First-principles data

When the indium gallium antimonide In2GaSb3 (space group P3m1) is calculated with PET-OMAD-S (machine-learned potential), the Voigt–Reuss–Hill shear modulus is 21.93 GPa, the Hill Young's modulus EH is 56.29 GPa, the elastic stiffness coefficient c11 is 75.46 GPa, the elastic stiffness coefficient c12 is 27.80 GPa, the elastic stiffness coefficient c13 is 24.92 GPa and the elastic stiffness coefficient c33 is 83.85 GPa.

We ran PBE+D3(BJ) on a (11-20)-oriented rhombohedral AlBiO3 surface (5.4 Å thick film) and found that its VBM depth below vacuum is 5.09 eV.